Computed values

H2 adsorbed on NH2/NH3-terminated AlN(0001) (75%/25% of top-layer Al sites) after N-H* + MoO2Cl2 → N-MoO2Cl* + HCl (lateral cell area 1.00 nm², under 10 Pa of gas) was studied in transition-state theory on HSE06-D3(BJ)//r²SCAN+rVV10 (remark: not checked against measurements; the polar slab has an unscreened field; the precursor's own reaction is doubtful; the reference surface relaxed to a lower form), where its log10(equilibrium coverage) of the molecularly adsorbed species at 250 °C, as a fraction of sites and with reactions neglected equals -7.2.